Q: What does r2SCAN meta-GGA give for an added oxygen atom in amorphous MoN (in one cell, at the highest saddle of the easiest endless path, with nearby atoms Mo 1.99, Mo 2.11, Mo 2.12, Mo 2.17 Å away, without zero-point energy) (remark: not checked against measurements; an unconverged hop may be higher; for H in metallic glasses such barriers are mostly above the measured ones; a learned potential made the glass)?
A: The per-atom permeation barrier with respect to gaseous triplet O₂ is -0.56 eV.

Q: What does r2SCAN+rVV10 give for the band of the symmetric N-C stretch of CH3 bonded to N (mixed with the rock of CH3 bonded to N; one mode per cell) at the reacting site after the step N-H* + SiMe2(NMe2)2 → N-SiMe2(NMe2)* + HNMe2 on β-Si₃N₄(0001) covered with NH₂ (6.0 nm⁻²) and NH (6.0 nm⁻²) (1.5 nm² surface cell) (remark: not checked against measurements; the product may have lower forms)?
A: The infrared intensity per cell for polarization perpendicular to the surface is 13 km/mol.

Q: What does DFT (PBEsol) give for Dy-substituted rutile TiO₂ (12-f.u. supercell, 2 Dy_Ti, 1 oxygen vacancy) (lowest-energy configuration found, relaxed to zero stress, space group P1, parent rutile axes with a ≤ b) (remark: not checked against measurements; the rutile cell is partly reconstructed; the rutile cell can't hold a distortion that may lower it; undoped rutile TiO2 comes out much too soft; includes local shifts around the defects)?
A: The average polar displacement of Ti along a is 0.041 Å, the average b-axis polar displacement of titanium atoms is 0.050 Å and the avg. Ti polar shift ∥ c is 0.020 Å.

Q: What does DFT (PBEsol) give for Sb_6 on clean β-Mo₂N(001) (most stable flat-lying geometry)?
A: The shortest Sb-Sb distance in the cluster is 2.81 Å, the closest contact with a surface Mo atom is 2.79 Å, the Q_Bader of the cluster is -1.06 e, the m_s of the cluster (Hirshfeld, net) is 0.0 μ_B and the cluster–substrate binding energy excluding the relaxation of the detached cluster (positive = bound) is 20.15 eV.

Q: What does harmonic transition-state theory on optB88-vdW//rev-vdW-DF2 give for C₂H₄(ads) → CH₂CH(ads) + H(ads) on Ir(111) at a CH precoverage of 7.8 nm⁻² (supercell area of 1.03 nm²) (remark: the same calculation in rev-vdW-DF2 missed its lab check on clean surfaces' barriers; any barrier to entering the layer is left out)?
A: The log10 of the probability of reaction per impinging gas molecule at 300 °C, provided the layer does not block it is -1.5.

Task: estimate the LC-ωPBE-D3(BJ)/SMD//B3LYP-D4 result for the aqueous cleavage of the Si-Si bond of Si(SiH3)(OH)2-SiH3 (a cluster model of silicon) by water (helped by H3PO4) (3 further explicit waters, etchant at 1 mol/L, direct path with no adduct) (remark: this method missed its lab check).
Answer: reactant-complex free energy at 25 °C, referenced to the free reactants 15.8 kJ/mol, Gibbs free energy of TS1 (Si–O formation, Si–Si cleavage and H transfer) relative to the separated reactants at 25 °C 106.3 kJ/mol, ΔG(INT) relative to isolated reactants (bond cleaved, new group on central atom, T = 25 °C) 99.9 kJ/mol, ΔG(TS2, 3 H transfers) vs. separated reactants at 25 °C 99.7 kJ/mol and free energy of the product complex with respect to the isolated reactants at 25 °C -88.8 kJ/mol

Task: estimate the r2SCAN on r2SCAN+rVV10 geometries result for a surface Si atom (bonded to O and Si, and to 2 O of the adsorbate; 0.4 Å below the adsorbate-free surface's top heavy atom) beside reacted RuO4 (split into O2Ru (on Si) and 2 × O (on Si)) on Si(100)-(2×1), with one OH and one H on each dimer, and every OH on the same side of the row (coverage 0.85 per nm²) (remark: other products may be lower).
Answer: ground-state Bader charge of Si 2.39 e and Si Bader charge (core-hole state, incl. hole charge) 2.11 e

Task: estimate the DFT-LDA result for wurtzite-type ZnO with cadmium substituted on 8.33% of the cation sites (fully relaxed, single Zn₄₄Cd₄O₄₈ SQS) (remark: not checked against measurements).
Answer: open-circuit longitudinal sound velocity along the c axis 6.34 km s⁻¹

Q: What does r2SCAN ΔSCF on r2SCAN+rVV10 geometries give for a surface Si atom (bonded to 2 Si and 3 Ti, and to Pt of the adsorbate; 0.2 Å above the adsorbate-free surface's top heavy atom; one of 2 alike) beside intact adsorbed Pt(MeCp)Me3 on bare C54-TiSi2(001) (coverage 0.64 per nm²) (remark: its lab check passed, but had no case like this; the thin slab distorts; the surface is metastable, as it has a lower form; partly dissociated, with a bond stretched by over 18%; at best metastable, as a reacted form is lower)?
A: The Fermi-referenced Si 2p3/2 XPS binding energy calibrated to a single measured peak is 99.21 eV, the Si 2p3/2 binding energy shift relative to the substrate peak is 0.23 eV, the initial-state Si 2p3/2 chemical shift referenced to the substrate signal is 0.26 eV and the final-state (screening) contribution to the Si 2p3/2 binding energy shift from the substrate line is -0.03 eV.

Q: What does rev-vdW-DF2 give for an ordered monolayer of the thiol C8H18S (R-SH → RS* + H*, R = octyl, H* on a surface anion) on bare wurtzite ZnO(10-10) (2.98 molecules per nm², 1 per cell) (remark: this kind of calculation missed its lab check)?
A: The height of the monolayer's topmost atom above that of the uncoated surface, excluding hydrogen atoms is 7.2 Å.

Task: estimate the r2SCAN meta-GGA result for V_O defect in amorphous In-Ga-Zn oxide, In/Ga/Zn = 1/4/1 (174-atom supercell, sample 3) (remark: a learned potential made the glass; not checked against measurements).
Answer: activation energy for long-range migration out of the deepest trap site, charge +2 1.53 eV

Task: estimate the r2SCAN meta-GGA result for a Si dangling bond (backed by two Si and one O) with P in place of the Si near the interface of La-doped HfO2/SiO2 on Si(001) (0.4 Å from the bottom SiO₂/Si(001) interface (interface 4), on the Si side) (remark: one site in one model; one charge is only metastable; the same calculation in HSE06 missed its lab check).
Answer: Fermi energy relative to the Si VBM at which charge states 0 and -2 are equally stable 1.56 eV

Q: What does r2SCAN+rVV10 give for a Si atom (in F2Si; bonded to 2 F, and to O and Si of the surface) of reacted SiF2 (turned into F2HOSi (with OH from the slab, on Si)) on α-cristobalite SiO2(101) with 4.9 single silanols per nm² (coverage 0.61 per nm²) (remark: other products may be lower)?
A: The min. Si-F bond distance is 1.58 Å, the maximum Si–F bond length is 1.59 Å, the length of the Si-O bond to the substrate is 1.62 Å, the Si–Si(surface) bond distance is 2.34 Å and the vertical offset Δz from the highest non-H atom of the pre-adsorption surface is 0.5 Å.

Task: estimate the r2SCAN meta-GGA result for the 11 O atoms (those within 4 Å of the defect) at an O vacancy holding one H (charge -1; as H on metal; the missing O was bonded to 2 In and 2 Zn; nearest metals Zn at 2.0 Å, In at 2.1 Å, In at 2.3 Å, Zn at 2.4 Å and Ga at 2.7 Å) in amorphous In-Ga-Zn oxide (In:Ga:Zn = 2:1:2) (remark: not checked against measurements; a learned potential made the glass; it may ionize in a larger cell; metals trap two of the electrons, and in HSE06 such forms are almost never as stable as charge +1; without the cell's charged background, about 0.2 eV higher per unit of positive charge).
Answer: average defect-induced change in the initial-state O 1s binding energy of the same atoms 0.03 eV

Q: What does r2SCAN meta-GGA give for an interstitial H atom adjacent to a missing F atom in cubic calcium difluoride (space group #225) (net charge 0 e) (remark: the H fills the vacancy)?
A: The average partial charge from Bader analysis of 4 calcium atoms 2.4 Å away from the defect center is 1.67 e, the average partial charge from Bader analysis of 6 fluorine atoms 2.7 Å away from the defect center is -0.85 e and the average partial charge from Bader analysis of 5 fluorine atoms 3.8 Å away from the defect center is -0.85 e.

Q: What does PBE0-D3(BJ)//ωB97X-D3(BJ) give for the gas-phase dissociative electron attachment e⁻ + SnEtCl2 → SnCl2 + C2H5⁻ (remark: not checked against measurements)?
A: The thermochemical threshold at 0 K is 1.27 eV.

Task: estimate the HSE06 hybrid DFT result for a V_O + NH complex near the a-HfO₂/a-In₂O₃ interface (a-In₂O₃ side of interface 1, d = 0.6 Å) (remark: one site in one model; a lower structure may be missing; the passivant doesn't stay bonded at the defect; includes a wider rearrangement of the stack; not checked against measurements).
Answer: NH binding energy E_b (free-radical reference, E_F at the a-In₂O₃ VBM, positive = bound) 5.71 eV and binding energy with respect to the gas-phase NH radical (positive when bound) for a Fermi level in the middle of the amorphous In₂O₃ band gap 3.67 eV

Task: estimate the r2SCAN+rVV10 result for Gd,Ga-codoped t-ZrO₂ (P42/nmc) with 6.25% Gd and 6.25% Ga on the cation sublattice and 3.12% of O sites vacant for charge compensation (fully relaxed, single Zr₂₈Gd₂Ga₂O₆₂ SQS) (remark: not checked against measurements).
Answer: minimum pseudocubic lattice parameter 5.093 Å, length of the middle pseudocubic axis 5.134 Å and largest of the three pseudocubic cell lengths 5.135 Å

Q: What does optB88-vdW//rev-vdW-DF2 give for NH₂ adsorbed on the (111) face of rhodium with an existing adlayer of 1.9 EtCp/nm² (supercell area of 1.57 nm²) (remark: the same calculation in rev-vdW-DF2 missed its lab check on clean surfaces; the clean surface's cell may differ in width)?
A: The adsorption energy relative to that on the clean surface (positive = destabilized) is 0.23 eV.

Q: What does a collision-limit estimate on CCSD(T)//PBE0-D3(BJ) give for the gas-phase reaction [Nb(OH)5]2 → 2 Nb(OH)5 (remark: not checked against measurements)?
A: The log₁₀ of the upper-bound high-pressure-limit rate coefficient in s⁻¹ at 200 °C is 4.9, the log₁₀ of the upper-bound high-pressure-limit rate coefficient in s⁻¹ at 300 °C is 7.8 and the log₁₀ of the upper-bound high-pressure-limit rate coefficient in s⁻¹ at 400 °C is 9.8.

Q: What does transition-state theory on HSE06-D3(BJ)//r2SCAN+rVV10 give for HfI4 adsorbed on a full inhibitor layer of aniline (bound by aniline + OH* → C6H6N* + H2O; 4.2 per nm²) on amorphous HfO2 with 6.7 OH per nm² (1.19 nm² cell, gas at 10 Pa) (remark: not checked against measurements; one patch of a glass that a learned potential made; with estimated vibrations)?
A: The log10(θ) at adsorption-desorption equilibrium for the intact molecule, 250 °C, reactions ignored is -6.8.

Q: What does r2SCAN meta-GGA give for an O atom (bonded to 3 Ga; 2.63 Å from the defect) at an O vacancy holding two H (charge +2; as one H on metal and a hydroxyl; the missing O was bonded to 4 Ga; nearest metals Ga at 1.8 Å, Ga at 2.1 Å, Ga at 2.2 Å, Ga at 2.4 Å and Ga at 3.3 Å) in amorphous-phase Ga₂O₃ (remark: not checked against measurements; a learned potential made the glass; without the cell's charged background, about 0.2 eV higher per unit of positive charge; with the core hole its sign may differ)?
A: The initial-state O 1s core-level binding energy shift relative to the O average in the defect-free film is 0.68 eV and the ΔE_B(O 1s, initial state) with respect to the same site in the defect-free cell is 0.41 eV.

Q: What does r2SCAN+rVV10//rev-vdW-DF2 give for SiCl(CH₃)₂ on Ru(0001) (remark: the same calculation in rev-vdW-DF2 missed its lab check)?
A: The formation energy (gas-phase reference states: CH₄, SiH₄, HCl, H₂) is -2.31 eV.

Task: estimate the HSE06 hybrid DFT result for iron-doped tetragonal Hf₀.₅Zr₀.₅O₂ (space group P42/nmc) with Fe on 6.25% of its cation sites and compensating vacancies on 1.56% of its O sites (fully relaxed, single Hf₁₅Zr₁₅Fe₂O₆₃ SQS) (remark: not checked against measurements; the tetragonal cell is distorted, and is tetragonal only on average).
Answer: theoretical band gap (counting any defect levels) 4.1 eV